low-density non-crystalline InGaZnO4 (mass density 5.24 g/cm³), O atom (bonded to 1 In, 1 Ga and 2 Zn; 2.89 Å from the defect) at interstitial H (charge -1; as H on metal; nearest metals Zn at 1.7 Å, Zn at 1.8 Å, Zn at 2.9 Å, In at 3.0 Å and Ga at 3.6 Å) by r2SCAN meta-GGA (remark: not checked against measurements; a learned potential made the glass; usually not the lowest form at this charge; includes a lasting rearrangement of the glass; without the cell's charged background, about 0.2 eV higher per unit of positive charge; with the core hole its sign may differ) → initial-state ΔBE(O 1s) vs. the O mean in the defect-free film 0.80 eV, initial-state contribution to the O 1s binding energy shift, referenced to the same atom with no defect present 0.03 eV